Simulation summary

Task: estimate the PBE0-D3(BJ) result for the gas-phase reaction Zn(nPr)2 → ZnH(nPr) + propene.
Answer: imaginary frequency of the transition state (absolute value) 746 1/cm, transition-state C-H bond length (bond being broken) 1.680 angstrom, transition-state Zn-C bond length (bond being broken) 2.092 angstrom and length of the incipient Zn-H bond at the first-order saddle point 1.665 angstrom

Task: estimate the r2SCAN+rVV10 result for O substituting for N at the 180° domain wall on (10-10) in wurtzite GaN (inversion boundary IDB* with zigzag structure, defect with q = +1, periodic wall area 99 Å² per defect).
Answer: d_min(O) at the lowest-energy domain-wall site 1.99 angstrom, Bader charge of O at its most stable site at the domain wall -1.36 e, minimum bond length at O in the domain where the defect is lowest in energy 2.02 angstrom and net Bader charge of O in the lower-energy domain -1.35 e

Q: What does harmonic transition-state theory on optB88-vdW//rev-vdW-DF2 give for the dissociation of adsorbed TiNF into adsorbed TiN and F on N/Ti-terminated TiN(100) (remark: the same calculation in rev-vdW-DF2 missed its lab check on barriers)?
A: The base-10 logarithm of the forward reaction rate constant in s⁻¹ at 200 °C is -5.8, the base-10 logarithm of the forward reaction rate constant in s⁻¹ at 300 °C is -2.6, the base-10 logarithm of the forward reaction rate constant in s⁻¹ at 400 °C is -0.3 and the log10 of the site-normalized backward rate constant in s⁻¹ at unit coverages, 300 °C is 6.0.

Task: estimate the r2SCAN with HSE06 band edges result for Ga on Al's site in Al7BN8 (Cm) (an ordered alloy, on the 4b site with 4 N neighbours at a mean 1.90 Å) (remark: a charge may not be stable).
Answer: ZPL of the conduction-band-to-defect transition (initial charge state +1) 4.36 eV, Franck–Condon relaxation energy on electron trapping by the +1 charge state 1.06 eV, ⟨ħω⟩ (e⁻ capture, initial q = +1) 63 meV, Huang–Rhys factor S (lower bound, electron capture, q = +1) 16.8, classical activation energy for non-radiative electron capture by a centre of charge +1 2.58 eV and 300 K emission peak width (FWHM) for capture of a CBM electron by the +1 charge state 0.66 eV

Task: estimate the CCSD(T)//ωB97X-D3(BJ) result for dissociative electron attachment to gas-phase OsOF2 yielding O⁻ and OsF2 (remark: not checked against measurements; some of this molecule's thresholds have a large triples correction).
Answer: thermochemical threshold Eth(0 K) 4.24 eV

Task: estimate the r2SCAN on r2SCAN+rVV10 geometries result for a Cl atom (bonded to Zn of the surface) of reacted SiMe3Cl (split into C3H9Si (on O) and Cl (on Zn)) on hydroxylated wurtzite ZnO(0001), with 5.6 bridging OH per nm² (coverage 0.92 per nm²) (remark: the slab has an unscreened polarization field; other products may be lower).
Answer: net Bader charge of the chlorine atom in the ground state -0.69 e, atoms-in-molecules (AIM) charge on Cl with the core vacancy present and its charge counted 0.01 e and increase in the adsorbate's Bader electron population with the core hole (an overestimate of the charge transfer) 0.26

Task: estimate the r2SCAN ΔSCF result for F on C's site in 4H-SiC (P63mc) (4H polytype, charge +1, on the C site with 4 Si at 1.89 Å, atom: C with 4 Si at 1.86 to 1.91 Å, 3.2 Å from the defect) (remark: such values missed their lab check).
Answer: ΔEB(C 1s) relative to the same site in the perfect lattice 0.79 eV, C 1s core-level shift with respect to the site-averaged pristine bulk value 0.76 eV, initial-state contribution to the C 1s core-level shift relative to the same site in the perfect crystal 0.85 eV and final-state relaxation contribution to the C 1s BE shift from the perfect-lattice value at the same site -0.06 eV

Q: What does HSE06//r2SCAN+rVV10 give for the removal of one surface atom as SiF4(g) on (101) surface of α-cristobalite SiO2 with 4.9 single silanols per nm², after replacing 3.7 OH per nm² with F (lateral cell area of 1.63 nm²) (remark: not checked against measurements; an upper bound)?
A: The energy required for removal at the least strongly held site found, any ligands being taken from the surface is 11.35 eV.

Q: What does r²SCAN give for F on O's site in monoclinic HfO2 (P21/c) (threefold O site, charge +1)?
A: The minimum fluorine–hafnium separation r_min is 2.14 angstrom, the radial force constant of the shortest F–Hf pair is 4.0 eV/Å², the separation of fluorine from its 2nd nearest neighbouring hafnium atom is 2.17 angstrom, the F–Hf stretching force constant for the 2nd nearest Hf atom is 2.6 eV/Å², the interatomic distance r(F–Hf) to the 3rd closest Hf atom is 2.27 angstrom and the F–Hf stretching force constant for the 3rd nearest Hf atom is 1.1 eV/Å².

Q: What does PBEsol give for 4-atom Ru cluster on the Ru(0001) surface (not reacted with the substrate) (remark: the same calculation in r2SCAN+rVV10 missed its lab check; a larger cell may hold a lower, longer shape)?
A: The energy of the heaped or upright form less the flat-lying form is 1.63 eV.

Task: estimate the r2SCAN+rVV10 result for the etch step *Sr + *OH + HCl(g) → *Sr-Cl + H2O(g) (HCl turning OH into H2O, with its Cl going to Sr; once the site has reacted with 1 HCl) on bare tetragonal SrTiO3(001), SrO-ended (1.21 nm² cell) (remark: not checked against measurements; a barrierless path may exist; a higher saddle may lie on the way; the saddle covers only a later part of the step; the saddle covers only part of the step).
Answer: backward barrier from the adsorbed product state 1.57 eV

Q: What does rev-vdW-DF2 give for surface-bound Co atom on Si-terminated CoSi2(111)?
A: The sum of net atomic Bader charges over the adsorbate is -0.28 e, the ΔΦ upon adsorption (1 adsorbate per 1.12 nm²) is -0.09 eV and the highest harmonic vibrational frequency of the adsorbate is 217 1/cm.